{"compound": "RbAuTe (rubidium gold telluride)", "space_group": "Pmma", "system": "temperature: 600, doping: 20", "method": "r²SCAN", "PF(best axis)/PF(polycrystal) for hole doping": 2.35}
{"compound": "UOBr4", "space_group": "I4/m", "system": "temperature: 600, doping: 20", "method": "r²SCAN", "PF(best axis)/PF(polycrystal) for hole doping": 1.35}